{"formula": "SnPb2O4", "sg": "No. 26", "xc": "DFT-HSE06", "calculated bandgap energy [eV]": 1.29}